SevenNet-0 (machine-learned potential) predicts that TiCo2Ta in P4/mmm, no. 123 (applied [001]–[110] shear of +2.4%) (remark: doubtful: it relaxed to a cell whose proportions differ from the given one's by over 8%) has an E_strain of 1.030 meV per atom and a shear component of the stress tensor of 0.986 GPa.
DFT (PBE) predicts that WCoSi4 in P4/mmm, no. 123 (remark: without LO-TO splitting) has a maximum zone-center phonon frequency (no LO-TO splitting) of 424 cm^-1.